| crystal | space group | system | functional | remark | result |
|---|---|---|---|---|---|
| cubic-derived (Fm-3m) ZrO$_2$ (110) film with 12 layers of metal ions and vacuum on both sides | - | pristine surface, fixed symmetry | r2SCAN on r2SCAN+rVV10 geometries | not checked against measurements; keeps its phase only while its symmetry is held | surface formation energy (mean of both faces) 1.51 J/m²; energy with respect to the bulk monoclinic (P21/c) phase 453.8 meV per cation; magnitude of the vacuum-level offset between the two faces 0.00 eV |
| the reaction Al(CH3)3F* → Al(CH3)3* + F* on Al-terminated RuAl(100) precovered with 16.7 F per nm² | - | 1.07 nm² cell | r2SCAN+rVV10//rev-vdW-DF2 | the same calculation in rev-vdW-DF2 missed its lab check on clean surfaces' barriers; the barrier may be far too high, as the path may not begin at the reactant's lowest pose; the saddle has no imaginary mode on a rigid slab; the surface itself rearranges; the layer rearranges into a higher form than its reference, and a lower one may exist; the search may have missed a lower arrangement of the layer; it binds differently on the clean surface | transition-state energy relative to that on the clean surface, both referenced to the gas phase 2.76 eV |
| h-BN-like GaN with 16.7% Gd substitution on the cation sublattice, layers constrained to be planar | - | in-plane cell vectors of the wurtzite phase's (0001) plane scaled by 0% biaxial strain, one special quasi-random Ga$_{40}$Gd$_8$N$_{48}$ cell | HSE06 on r2SCAN+rVV10 geometries | not checked against measurements | energy difference from the wurtzite film, E − E$_{film}$(wurtzite) 458.5 meV per formula unit |
| underdense amorphous InGaZnO$_4$ of density 5.53 g/cm³ | - | mean spectrum of 8 random O atoms, quenched structure 1, no defects, broadening of 1 eV, energy axis shifted so the ZnO peak matches experiment | r2SCAN with a full core hole | such values missed their lab check; a learned potential made the glass | oxygen K-edge XAS onset (0.25 Mb cross-section threshold) 531.72 eV; center of mass of the O K-edge XAS spectrum between 528 and 548 eV 538.41 eV; energy of the absorption maximum in the single-peaked O K-edge spectrum 534.1 eV |
| cubic MgO | Fm-3m | sheared along [11-2] on (111), cell otherwise free to relax | GGA-PBEsol | past the first instability in r2SCAN | true stress in shear at 21% strain 21.7 GPa; true stress in shear at 24.5% strain 23.9 GPa; true stress in shear at 28% strain 25.6 GPa; true stress in shear at 31.5% strain 26.9 GPa; true stress in shear at 35% strain 27.6 GPa; true stress in shear at 38.5% strain 27.8 GPa |
| brookite TiO2 with 1 Al for Ti and 1 F for O in 16 formula units | - | most stable arrangement identified, P1 cell fully relaxed at 0 GPa | r2SCAN+rVV10 | not checked against measurements; the brookite cell's phonons weren't tested | shortest cell length 5.112 Å; second-longest lattice constant 5.431 Å; largest lattice constant 9.146 Å; volume per formula unit 31.74 Å³; Δr$_{max}$ from ideal atomic positions 0.13 Å |
| gaseous Al(CH2SiMe3)Cl2 | - | name: dichloro(trimethylsilylmethyl)aluminium | PBE0-D3(BJ)//ωB97X-D3(BJ) | not checked against measurements | adiabatic ionization energy (rearranged cation) 8.82 eV; adiabatic electron affinity EA_ad 0.97 eV; vertical detachment energy of the anion 2.05 eV |
| Ru at the Σ11 (113)[1-10] STGB in fcc Rh | - | solute concentration per unit boundary area: 1.19 nm⁻² | RPBE | the same calculation in r2SCAN missed its lab check; the solute's site lies off the boundary plane | solute segregation energy from its most stable site in bulk Rh to the most favourable segregation site (negative for exothermic segregation) -0.01 eV |
| symmetrical tilt grain boundary (11-27)[1-100] in hcp hafnium | - | - | RPBE | not checked against measurements; may depend on the cell's size | work of separation, W$_{sep}$ 2.74 J/m² |
| the aqueous cleavage of the Hf-O bond of HfF3-OSi(OH)3 (a cluster model of a silicate of Hf) by HF | - | 3 further explicit waters, etchant at 1 mol/L, a path on which the metal first binds the new group | ωB97M-V/SMD//B3LYP-D4 | this method missed its lab check; the metal has fewer neighbors than in many solids, so may react far more easily than its film; the metal may hold too few waters; ωB97M-V's barriers on metals are below measured ones; forms with a further bridge, which can be much lower, were left out | activation free energy at 25 °C (largest rise from the reactants or any earlier minimum) 36.3 kJ/mol; log10 k (Eyring, per bond, k in s⁻¹, 25 °C, 1 M etchant) 6.4 |
| baddeleyite-type HfO$_2$ | - | Au interstitial (Au$_\text{i}$), overall spin moment 1 μB when the defect charge is +2, 0 μB when it is +1 | HSE | one charge is never the lowest (negative U) | E(+2/+1) - E$_{VBM}$ 2.10 eV; E$_{CBM}$ - E(+2/+1) 3.62 eV |
| the aqueous equilibrium [Ga(H2O)6]³⁺ + C2H3N4⁻ ⇌ [Ga(C2H4N4)(OH)(H2O)4]²⁺ + H2O | - | ligand, in any protonation state: 3-amino-1,2,4-triazole | ωB97M-V/C-PCM//B3LYP-D4 with no outer waters | the same calculation in ωB97M-V/SMD missed its lab check | log10 of the complex formation constant at 25 °C 34.9 |
| amorphous In-Ga-Zn oxide (In:Ga:Zn = 10:1:1) | - | O atom (bonded to 4 In; 3.93 Å from the defect) at an O vacancy holding one H (charge -1; as H on metal; the missing O was bonded to 4 In; nearest metals In at 1.7 Å, In at 1.9 Å, In at 2.2 Å, In at 3.1 Å and In at 3.7 Å) | r²SCAN | not checked against measurements; a learned potential made the glass; it may ionize in a larger cell; metals trap two of the electrons, and in HSE06 such forms are almost never as stable as charge +1; without the cell's charged background, about 0.2 eV higher per unit of positive charge; with the core hole its sign may differ | initial-state O 1s binding energy relative to the average for oxygen in the defect-free film 0.64 eV; initial-state contribution to the O 1s binding energy shift, referenced to the same atom with no defect present 0.17 eV |
| the gas-phase dissociative ionization e⁻ + GeFI → GeI + F⁺ + 2 e⁻ | - | - | CCSD(T)//ωB97X-D3(BJ) | not checked against measurements | thermodynamic threshold energy at 0 K 22.59 eV |
| bimolecular gas-phase exchange TiF$_4$ + Al(CH$_3$)$_3$ → Ti(CH$_3$)F$_3$ + Al(CH$_3$)$_2$F | - | - | ωB97X-D3(BJ) | - | new Ti–C bond length in the first product 2.03 Å; Mayer bond order (MBO) of the newly formed Ti–C bond in the first product 1.15; Hirshfeld atomic charge of titanium in product 1 0.74 e; d(Al–F) of the new bond in the second product 1.67 Å; Mayer bond order (MBO) of the newly formed Al–F bond in the second product 1.06; Al Hirshfeld charge (product 2) 0.65 e |
| clean ruthenium (0001) surface | - | bis(cyclopentadienyl)ruthenium adsorbed on a full inhibitor layer of butanal (bound by butanal → C4H7O* + ½ H2; 3.8 per nm²), less one molecule per cell,, simulation cell cross-section 1.57 nm² | transition-state theory on optB88-vdW//r2SCAN+rVV10 | not checked against measurements; with estimated vibrations | activation energy for molecular desorption from the Arrhenius equation at 250 °C 0.91 eV; lg(k$_{des}$/s⁻¹), molecular desorption, T = 150 °C 5.4; lg(k$_{des}$/s⁻¹), molecular desorption, T = 250 °C 7.5; lg(k$_{des}$/s⁻¹), molecular desorption, T = 350 °C 8.9 |